Calculated properties

| compound | functional | remark | result |
|---|---|---|---|
| amorphous Hf69Al26Y5 oxide | r2SCAN | a learned potential made the glass | zero-frequency dielectric constant 16.077 |
| a-(HfO<sub>2</sub>)<sub>0.675</sub>(Nb<sub>2</sub>O<sub>5</sub>)<sub>0.205</sub>(Y<sub>2</sub>O<sub>3</sub>)<sub>0.119</sub> | r²SCAN with HSE06's shift | a learned potential made the glass | computed Tauc optical gap 4.381 eV; index of refraction (n) for 633 nm light 2.123 |
| a-Ge<sub>25</sub>Sb<sub>18</sub>S<sub>57</sub> | r²SCAN+rVV10 | a learned potential made the glass; this method failed its lab check; its conductivities tend to be low | thermal conductivity at 600 K from Allen-Feldman theory 0.193 W/mK |
| Fe<sub>56</sub>Cr<sub>18</sub>B<sub>26</sub> metallic glass | r2SCAN | a learned potential made the glass | constant-volume specific heat (harmonic approximation, 100 K) 0.230 J g⁻¹ K⁻¹; constant-volume specific heat (harmonic approximation, 150 K) 0.337 J g⁻¹ K⁻¹; constant-volume specific heat (harmonic approximation, 200 K) 0.405 J g⁻¹ K⁻¹; constant-volume specific heat (harmonic approximation, 250 K) 0.450 J g⁻¹ K⁻¹; constant-volume specific heat (harmonic approximation, 300 K) 0.480 J g⁻¹ K⁻¹; constant-volume specific heat (harmonic approximation, 400 K) 0.516 J g⁻¹ K⁻¹ |